DFT results

We ran GW (G₀W₀@PBEsol) on cinnabar (HgS) (P3121) and found that its computed E_gap is 1.67 eV. In the lab, HgS (P3121) shows a band gap of 2.0 eV (hexagonal, 300 K).
We ran MS2 on tetragonal NbMoRu₂ (P4/mmm, tetragonal) (biaxially strained by +1.5% in the (100) plane) and found that its DOS within ~0.2 eV of E_F is 1.097 states/eV per atom and its average in-plane normal stress (+ tensile, − compressive) is 6.780 GPa.
When trigonal CrNiTe₂ (P3̄m1, trigonal) (uniaxial [112̄0] strain of -3%) is calculated with DFT-PBEsol, the unit cell dimension a is 3.936 Å, the unit-cell edge length c is 5.692 Å, the density is 8.112 g cm⁻³, the mean nearest-neighbour distance is 2.637 Å, the minimum first-shell coordination distance d_min of Cr is 2.686 Å and the distance from chromium to the furthest atom in its first coordination sphere is 2.846 Å.
We ran rSCAN on hexagonal Co₂MoVP₄ (P6̄m2, hexagonal) (+3% strain along the [0001] axis, no transverse cell relaxation) and found that its DOS within ~0.2 eV of E_F is 0.419 states/eV per atom.
When rhombohedral Cu₂ZrWO₆ (R3̄, rhombohedral) is calculated with DFT-PBEsol, the electron effective mass m* is 0.53 m_e.
When La3Ti2N3O4 (I-4m2) (-1.5% uniaxial strain along [001]) is calculated with DFT-r2SCAN, the hole conductivity effective mass (directional harmonic mean) is 0.542 m_e.
We ran DFT-PBE on tetragonal Mg₄AlNbO₈ (I4̄, tetragonal) (strained +2.25% in shear between [001] and [100]) and found that its electron effective mass m* is 0.43 m_e.
We ran MACE-MPA-0+D3(BJ) (machine-learned potential) on rhombohedral CuAlTi₂O₆ (R3, rhombohedral) (uniaxial [11̄00] strain of -3%) and found that its atomic volume is 9.8 Å³/atom.
We ran HSE03 on an ultrathin sheet of ZrSnS₂Se₂ and found that its computed minimum vertical band gap is 0.990 eV.
When monoclinic SnSi₂O₆ (C2, monoclinic) (uniaxial [100] strain of +2%) is calculated with DFT (LDA), the computed minimum vertical band gap is 3.552 eV.
When monoclinic ordered Sn₀.₅Ge₀.₅Te (Cm, monoclinic) is calculated with DFT (LDA), the unit cell dimension a is 7.408 Å, the unit cell dimension b is 4.275 Å, the unit-cell edge length c is 7.479 Å, the density is 6.644 g cm⁻³, the mean nearest-neighbour distance is 2.906 Å and the β (conventional cell) is 109.6 degrees.
When cubic KCaZrTaO₆ (F4̄3m, cubic) (8 GPa) is calculated with SevenNet-l3i5 (machine-learned potential), the atomic volume is 13.2 Å³/atom.
When hexagonal MoSSe (P6̄m2, hexagonal) (uniaxial [0001] strain of -0.5%) is calculated with GFN1-xTB (tight binding) (remark: doubtful: it relaxed to a cell whose proportions differ from the given one's by over 8%), the total energy per atom referenced to zero strain is 0.095 meV/atom and the σ (uniaxial, tension positive) is -0.374 GPa.
We ran DFT-PBE on orthorhombic Ca₂ZrTiO₆ (Pmm2, orthorhombic) and found that its atomic volume is 13.8 Å³/atom.
When SnO2 (P42/nmc) is calculated with DFT (LDA) (remark: doubtful: it includes the strain energy of another functional's geometry), the formation energy is -1.84 eV atom⁻¹. Experiment gives SnO2 (tetragonal, P42/mnm) a formation enthalpy of -580.7 kJ/mol, or -2.006 eV/atom (298 K).
When tetragonal MnFe₂Ni₉ (P4/mmm, tetragonal) is calculated with DFT-PBE, the formation energy is -0.10 eV atom⁻¹.